Computed values

Ga2SiTe in I-42d, temperature: 900, bands: hse06, doping: 19 / Boltzmann transport at a constant relaxation time (r2SCAN's bands fitted to HSE06's, with spin-orbit coupling) / Seebeck coefficient at 900 K and a hole concentration of 10¹⁹ cm⁻³ in the constant relaxation time approximation: 402 μV K⁻¹ / hole conductivity effective mass at 900 K and a carrier concentration of 10¹⁹ cm⁻³: 0.43 m_e / Fermi surface complexity factor at a hole concentration of 10¹⁹ cm⁻³ and 900 K: 2.4 / maximum p-type power factor at 900 K (τ = 10 fs): 51.1 μW/(cm K²) / peak thermoelectric power factor (PF) for holes along the most favourable axis at 900 K with a constant relaxation time of 10 fs: 51.5 μW/(cm K²) / best-to-worst-axis S²σ ratio at 900 K, at the hole concentration that maximizes the best-axis S²σ: 1.0
CdCa₂Sb₂ in Pnma, #62, temperature: 900, bands: hse06, doping: 19 / Boltzmann transport at a constant relaxation time (r2SCAN's bands fitted to HSE06's, with spin-orbit coupling) / Seebeck coefficient at 900 K and a hole concentration of 10¹⁹ cm⁻³ in the constant relaxation time approximation: 257 μV K⁻¹ / hole conductivity effective mass at 900 K and a carrier concentration of 10¹⁹ cm⁻³: 0.37 m_e / Fermi surface complexity factor at a hole concentration of 10¹⁹ cm⁻³ and 900 K: 0.9 / maximum p-type power factor at 900 K (τ = 10 fs): 13.3 μW/(cm K²) / peak thermoelectric power factor (PF) for holes along the most favourable axis at 900 K with a constant relaxation time of 10 fs: 19.4 μW/(cm K²) / best-to-worst-axis S²σ ratio at 900 K, at the hole concentration that maximizes the best-axis S²σ: 2.6
Hf₂PbBaO₆ in R3, #146, temperature: 900, bands: hse06, doping: 19 / Boltzmann transport at a constant relaxation time (r2SCAN's bands fitted to HSE06's, with spin-orbit coupling) / Seebeck coefficient at 900 K and a hole concentration of 10¹⁹ cm⁻³ in the constant relaxation time approximation: 594 μV K⁻¹ / hole conductivity effective mass at 900 K and a carrier concentration of 10¹⁹ cm⁻³: 1.54 m_e / Fermi surface complexity factor at a hole concentration of 10¹⁹ cm⁻³ and 900 K: 3.2 / maximum p-type power factor at 900 K (τ = 10 fs): 67.1 μW/(cm K²) / peak thermoelectric power factor (PF) for holes along the most favourable axis at 900 K with a constant relaxation time of 10 fs: 69.7 μW/(cm K²) / best-to-worst-axis S²σ ratio at 900 K, at the hole concentration that maximizes the best-axis S²σ: 1.1
VZn₂BiO₆ in P1̄, #2, temperature: 900, bands: hse06, doping: 19 / Boltzmann transport at a constant relaxation time (r2SCAN's bands fitted to HSE06's, with spin-orbit coupling) / Seebeck coefficient at 900 K and a hole concentration of 10¹⁹ cm⁻³ in the constant relaxation time approximation: 572 μV K⁻¹ / hole conductivity effective mass at 900 K and a carrier concentration of 10¹⁹ cm⁻³: 3.94 m_e / Fermi surface complexity factor at a hole concentration of 10¹⁹ cm⁻³ and 900 K: 0.6 / maximum p-type power factor at 900 K (τ = 10 fs): 20.7 μW/(cm K²) / peak thermoelectric power factor (PF) for holes along the most favourable axis at 900 K with a constant relaxation time of 10 fs: 27.0 μW/(cm K²) / best-to-worst-axis S²σ ratio at 900 K, at the hole concentration that maximizes the best-axis S²σ: 2.3
ZnLa₂O₄ in Pnma, #62, temperature: 900, bands: hse06, doping: 19 / Boltzmann transport at a constant relaxation time (r2SCAN's bands fitted to HSE06's, with spin-orbit coupling) / Seebeck coefficient at 900 K and a hole concentration of 10¹⁹ cm⁻³ in the constant relaxation time approximation: 624 μV K⁻¹ / hole conductivity effective mass at 900 K and a carrier concentration of 10¹⁹ cm⁻³: 7.92 m_e / Fermi surface complexity factor at a hole concentration of 10¹⁹ cm⁻³ and 900 K: 0.4 / maximum p-type power factor at 900 K (τ = 10 fs): 17.1 μW/(cm K²) / peak thermoelectric power factor (PF) for holes along the most favourable axis at 900 K with a constant relaxation time of 10 fs: 24.6 μW/(cm K²) / best-to-worst-axis S²σ ratio at 900 K, at the hole concentration that maximizes the best-axis S²σ: 2.0